Simulation summary

With r²SCAN, we obtain for PtCu7 (Fm-3m) an E_f of -0.1 eV/atom. Calculations on La2PdCu3As4 (P-4m2) with r²SCAN yield an intraband plasma frequency of 4.03 eV, an rms band velocity at the Fermi level of 6.46 ×10⁵ m/s, a product of electrical resistivity ρ and carrier mean free path λ of 21.9 ×10⁻¹⁶ Ω m², a lowest plasma frequency ω_p of 2.01 eV, a plasma frequency along the direction where it is highest of 4.73 eV and a figure of merit ρλ along the optimal transport axis of 16.7 ×10⁻¹⁶ Ω m². Calculations on Na3Cu(CO3)(PO4) (P21/m) with r2SCAN+U yield an E_f of -2.0 eV/atom. With HSE, we obtain for Fr2PbI2Cl2 (I4/mmm) a calculated energy gap of 3.1 eV.